Calculated properties

the fourth intermediate in the aqueous cleavage of the Si-N bond of Si(NH2)2F-NHSiH3 (a cluster model of silicon nitride) by HF2⁻ with NH4⁺ (3 further explicit waters, etchant at 1 mol/L, its parts already together, associative path; at this point: adduct) was studied in ωB97M-V/SMD//B3LYP-D4, where its Si-N WBO (bond to leaving group) equals 0.49, its partial charge on the central Si from IAO population analysis equals 1.89 e and its q_IAO(leaving N) equals -0.99 e.
Within DFT (r2SCAN), an H atom (neighbours In at 1.87 Å (which has 4 O), In at 2.06 Å (4 O), Zn at 2.21 Å (3 O); nearest O at 2.64 and 2.67 Å) at an O vacancy holding one H (charge +1; as H on metal; the missing O was bonded to 2 In and 1 Zn; nearest metals In at 2.0 Å, Zn at 2.1 Å, In at 2.1 Å, Ga at 3.5 Å and In at 3.5 Å) in amorphous In-Ga-Zn oxide (In:Ga:Zn = 4:2:3) (remark: such values missed their lab check, which had only other elements; a learned potential made the glass) is found to have a NQCC C_Q for ²H of 0.036 MHz and an asymmetry parameter η of the electric field gradient tensor of 0.76.
Li2RhGa (space group F-43m) (averaged over orientations, single crystal with fully diffuse surfaces) was studied in RPBE + a Boltzmann size-effect model (remark: not checked against measurements; its bulk resistivity comes from a calculation that missed its lab check), where its thin-film resistivity at 295 K and 5 nm thickness equals 17.9 uOhm cm, its thin-film resistivity at 295 K and 10 nm thickness equals 13.4 uOhm cm, its thin-film resistivity at 295 K and 20 nm thickness equals 11.0 uOhm cm and its thin-film resistivity at 295 K and 50 nm thickness equals 9.51 uOhm cm.
the reaction TiI4* + Si* → TiI3* + SiI* on Si-terminated C49-TiSi2(021) (axes a < c < b) was studied in r²SCAN+rVV10//rev-vdW-DF2 (remark: the same calculation in rev-vdW-DF2 missed its lab check; the surface itself rearranges), where its E_TS − E_IS, with the reactants adsorbed separately as the initial state equals 0.42 eV.
gaseous ZrFCl2⁻ (singlet, anion of: dichlorofluorozirconium) was studied in B2GP-PLYP-D3(BJ)//ωB97X-D3(BJ) (remark: a ground state's spin is unsure), where its singlet–triplet electronic energy gap (E_T − E_S) equals 0.24 eV.
Within ωB97M-V/SMD//B3LYP-D4 with no outer waters, [Zn(NH2OH)2(H2O)4]²⁺(aq) (octahedral, singlet, ligand bound by 1 O on N and 1 amine N, protonated at O on N and amine N; ligand, in any protonation state: hydroxylamine) (remark: a structure keeps a stray imaginary mode) is found to have a highest occupied orbital eigenvalue ε_H of -10.460 eV, a LUMO energy (may be a diffuse state) of 0.391 eV, a solvation energy from a continuum solvent model of -896.1 kJ mol⁻¹ and a dipole moment (origin at the center of mass) of 9.60 D.
Cu on C's site in V2AlC (space group P63/mmc) was studied in DFT (r2SCAN), where its magnetic moment on the Cu atom equals 0.0 μ_B, its defect relaxation volume equals 12.9 Å3 and its minimum Cu-V distance equals 2.22 Å.
Li on Zn's site next to a vacancy of In in InGaZnO4 (space group P2/m) (with its cations ordered, on the In site with 6 O neighbours at a mean 2.19 Å, net spin 2 μB at charge 0 and 1 μB at charge -1) was studied in DFT (r2SCAN) (remark: the same atoms are lower as another defect; from an extrapolated curve; such values missed their lab check), where its lattice relaxation energy in charge state 0, starting from the relaxed structure of charge state -1 equals 0.40 eV and its S_HR in charge state 0, from the geometry of charge state -1 equals 10.
an O vacancy binding two H atoms in amorphous In-Zn-O (In:Zn = 2:1) (E_F at the CBM, chemical potentials referenced to ½O2 and ½H2) was studied in HSE06 (relaxed in HSE06) (remark: a learned potential made the glass; not checked against measurements), where its σ(E_f) over sites, q = +2 equals 0.37 eV and its σ(E_f) over sites, q = 0 equals 0.31 eV.
Within ωB97M-V/SMD//B3LYP-D4 with no outer waters, the aqueous conversion of [Sr(HPO4)(H2O)7] (square antiprismatic, singlet, ligand bound by 1 phosphoryl O, protonated at phosphoryl O) to [Sr(HPO4)(H2O)6] (dodecahedral, singlet, ligand bound by 2 phosphoryl O, protonated at phosphoryl O) (balanced by liquid water; ligand, in any protonation state: phosphate) (remark: not checked against measurements) is found to have a standard ΔG at 25 °C of 3.3 kJ mol⁻¹.
Sn on As's site in zinc-blende AlAs (space group F-43m) was studied in hybrid DFT (HSE06) (remark: not checked against measurements), where its E(+/0) - E_VBM equals 0.30 eV, its donor ionization energy (+/0) equals 1.79 eV, its acceptor ionization energy (0/−) equals 0.82 eV and its E_CBM - E(0/−) equals 1.27 eV.
The band of the antisymmetric deformation of CH3 bonded to Ge (2 modes per cell) at the reacting site after the step SiH3CH3(g) → SiH3* + CH3* (at the two atoms of one dimer (bare Ge and bare Ge)) on H/Si(001)-(2×1) (fully covered apart from the reacting sites) (lateral cell size 2.4 nm²) was studied in DFT (PBEsol) (remark: not checked against measurements; the product may have lower forms; rough, from few k-points), where its absolute IR intensity A per cell (E ∥ surface, both directions summed) equals 0.9 km/mol.